DFT results

crystal; system; functional; result
gaseous Ir(OAc)2; name: bis(acetato)iridium; ωB97M-V//ωB97X-D3(BJ); "Ir 5d character of the orbital vacated on vertical ionization 79 %; Ir 6s character of the orbital vacated on vertical ionization 12 %; C 2p character of the orbital vacated on vertical ionization 4 %; RMS radius of the orbital vacated by vertical ionization 1.3 Å"
gaseous IrCl(CO)2; name: dicarbonylchloroiridium; ωB97M-V//ωB97X-D3(BJ); "Ir 5d character of the orbital vacated on vertical ionization 76 %; Ir 6s character of the orbital vacated on vertical ionization 20 %; RMS radius of the orbital vacated by vertical ionization 1.2 Å"